| Compound | Space group | Theory | Remark | Result |
|---|---|---|---|---|
| monoclinic Ag1 Fe2 Li1 O4 | P2/m | GGA-PBE | doubtful | DOS within ~0.2 eV of EF 0.584 states/eV per atom; spin polarization P close to the Fermi level -9.86 % |
| rhombohedral Cd4 In1 Sr2 Tl1 | R-3m | WC | - | DOS within ~0.2 eV of EF 0.397 states/eV per atom |
| bcc indium | - | GGA-PBE | - | DOS within ~0.2 eV of EF 0.477 states/eV per atom; avg. Fermi velocity vF 14.44 10⁵ m/s; c11 33.92 GPa; c12 34.73 GPa; c44 9.91 GPa |
| WReS4 | P-6m2 | r²SCAN | - | DOS within ~0.2 eV of EF 0.565 states/eV per atom |